Computed values

* amorphous InGaZnO4 of low density (5.53 g/cm³), Zn atom (bonded to 4 O; 3.84 Å from the defect) at an O vacancy holding one H (charge +1; as H on metal; the missing O was bonded to 2 In and 1 Ga; nearest metals In at 2.1 Å, In at 2.2 Å, Ga at 2.9 Å, Zn at 3.8 Å and Zn at 4.1 Å): r2SCAN (remark: such values missed their lab check; a learned potential made the glass) quadrupole coupling C_Q of ⁶⁷Zn -8.5 MHz, field-gradient asymmetry η 0.56